Cl bound to the Ti vacancy in pentatitanium trisilicide in P63/mcm (lowest in energy of the symmetry-distinct Ti sites) was studied in RPBE on rescaled r2SCAN geometries (remark: not checked against measurements; includes the vacancy's move to another kind of site; a site further from the vacancy may bind it more), where its log10 of the vacancies per host atom needed to trap half of the Cl (100 °C) equals -2.5, its log10 of the vacancies per host atom needed to trap half of the Cl (400 °C) equals -2.1 and its log10 of the vacancies per host atom needed to trap half of the Cl (800 °C) equals -1.9.